Simulation summary

r2SCAN+rVV10 predicts that TlNa3K2Br6 (C2/m, no. 12) has a closest Na–Br contact distance of 2.97 Å, a closest K–Br contact distance of 3.23 Å and a closest Tl–Br contact distance of 3.26 Å.
r2SCAN+rVV10 gives VPdSe5 (Cmcm, no. 63) an abs. cross section per particle volume (small sphere in water, 400–700 nm) of 15 μm²/μm³ and an abs. cross section per particle volume (small sphere in water, 700–1350 nm) of 5.3 μm²/μm³.
DFT (r2SCAN) gives ScFe2 (Fd-3m) a PDOS(EF) of scandium 3d orbitals per eV per atom of Sc of 0.49 and a PDOS(EF) of iron 3d orbitals per eV per atom of Fe of 0.50.
r2SCAN+rVV10 gives Cs2BeS2 (P21/c) an energy separation ΔE to the next valence band of 0.00 eV.